formula & symmetry & method & color coordinate L* & CIE a* & colour coordinate b* & C*$_{ab}$ \\
\hline
Mg$_{2}$LaGeSi & I4mm & DFT (r2SCAN) & 77 & -1 & 4 & 4 \\
Fe$_{3}$Mn & I4/mmm & DFT (r2SCAN) & 74 & 1 & 1 & 1 \\
GaNiY$_{2}$Ge$_{5}$ & Amm2 & DFT (r2SCAN) & 78 & 0.00 & 1 & 1 \\
Ba4SiTeI2 & P2/m & r2SCAN+rVV10 & 53 & 1 & 3 & 3 \\
AlPtFeHf & F-43m & DFT (r2SCAN) & 71 & 1 & -4 & 4 \\
Co$_{5}$Mg$_{2}$B$_{4}$ & Fmmm & DFT (r2SCAN) & 75 & 1 & 5 & 5 \\
ordered Hf$_{0.5}$Zr$_{0.5}$Fe$_{2}$ & F-43m & DFT (r2SCAN) & 82 & -2 & 4 & 4 \\
Sn$_{4}$GaPt$_{3}$Sr$_{2}$ & P-4m2 & DFT (r2SCAN) & 81 & -1 & 15 & 15 \\
ErLi$_{3}$Sb$_{2}$ & P-3m1 & DFT (r2SCAN) & 71 & 1 & 5 & 5 \\
hexagonal close-packed Eu & - & DFT (r2SCAN) & 76 & 1 & 0.00 & 1 \\
CaCoRuP2 & I-4m2 & DFT (r2SCAN) & 75 & -3 & 3 & 4 \\
Ac3Al4Sn2 & C2/m & DFT (r2SCAN) & 75 & 4 & 0.00 & 4 \\
Ag$_{2}$Cs$_{2}$Cl$_{5}$ & P4/mmm & r2SCAN+rVV10 & 29 & 9 & 8 & 12 \\
FeCr & Cmme & DFT (r2SCAN) & 83 & 0.00 & 2 & 2 \\
TmTe$_{2}$ & P4/nmm & r2SCAN+rVV10 & 59 & 8 & -10 & 13 \\
PdZrHf & I4mm & DFT (r2SCAN) & 82 & 2 & 4 & 4 \\
ordered Mg$_{0.5}$Zn$_{2.5}$Ga & Immm & DFT (r2SCAN) & 88 & 0.00 & 0.00 & 0.00 \\
SnRh$_{2}$La & Pmmn & DFT (r2SCAN) & 77 & 2 & 2 & 3 \\
Rh$_{3}$La$_{4}$Si & Pmm2 & DFT (r2SCAN) & 79 & 1 & 2 & 3 \\
HfTiPd2Cu2In2 & P-4m2 & DFT (r2SCAN) & 72 & -1 & 6 & 6 \\
Ag$_{9}$Sr$_{2}$Ba & R-3m & DFT (r2SCAN) & 89 & 0.00 & 6 & 6 \\
Zn$_{2}$Cu$_{2}$Sc & I4/mmm & DFT (r2SCAN) & 81 & 8 & 11 & 14 \\
Cu6AuZn5 & Immm & DFT (r2SCAN) & 90 & 6 & 28 & 29 \\
Pd$_{7}$Mg$_{3}$Si$_{4}$ & C2/m & DFT (r2SCAN) & 81 & 0.00 & 7 & 7 \\